First-principles data

crystal; system; method; remark; d(O–N_surf) [Å]; acceptor···H separation in the H bond accepted from O–H [Å]; height above the topmost non-hydrogen atom of the adsorbate-free surface [Å]
non-crystalline Si2N2O with 1.7 NH2, 3.4 OH and 3.4 NH terminations per nm²; "O atom (bonded to N of the surface; accepting an H bond from O) of reacted O3 (split into O2 (on Si) and H2NO (with NH2 from the slab, with no bond to the surface)), coverage 0.85 per nm²"; r2SCAN+rVV10; "one small patch, and a learned potential made the glass; the surface is metastable, as it has a lower form; other products may be lower"; 1.25; 1.92; 0.8